Simulation summary

When Sc4RhPd2Zn [R-3m] is calculated with r2SCAN meta-GGA, the reflectivity (450 nm) is 29 %, the reflectivity (550 nm) is 41 %, the reflectivity (633 nm) is 50 % and the reflectivity (650 nm) is 53 %.
When orthorhombic CeZr2F11 [Ibam] is calculated with r2SCAN+U, the Zr–F nearest-neighbor distance is 2.03 angstrom and the Ce–F nearest-neighbor distance is 2.40 angstrom.